Simulation summary

Compound; Space group; Case; Functional; Remark; Energy relative to the unstrained cell [meV/atom]; Uniaxial stress, positive in tension [GPa]
Ti5Co4Ag; P4/mmm; +1% uniaxial strain along [110]; EAM (force field); doubtful: it relaxed to a cell whose proportions differ from the given one's by over 8%; 0.273; 0.580